DFT results

a learned potential, quasi-harmonic to first order, on a structure that the potential relaxed and DFT didn't gives hexagonal PrMgAu2 in P63/mmc an average linear thermal expansion coefficient at 300 K (machine-learning potential) of 13.7 ×10⁻⁶ K⁻¹, a MLIP-predicted mean CLTE, 300 K to 1000 K of 14.0 ×10⁻⁶ K⁻¹, a mean Grüneisen constant at 300 K using a machine-learned force field of 2.00, a thermal pressure coefficient at 300 K from a machine-learning potential of 3.66 MPa/K, a linear thermal expansion coefficient along the a axis at 300 K from a machine-learning potential of 15.1 ×10⁻⁶ K⁻¹ and a MLIP-predicted axial thermal expansion coefficient α_b at 300 K of 15.1 ×10⁻⁶ K⁻¹.
DFT-r2SCAN gives tetragonal LaNi2Sn2 in P4/nmm a net transport spin polarization along the majority-spin direction of 0.0 %, a ħω_p (minimum over directions) of 3.75 eV, an ω_p (maximum over directions) of 4.57 eV, a bulk resistivity times mean free path, ρ_0λ of 13.3 10⁻¹⁶ Ω m², a resistivity–mean free path product along the most favorable axis of 11.7 10⁻¹⁶ Ω m² and a (ρλ)_max (worst axis) of 18.6 10⁻¹⁶ Ω m².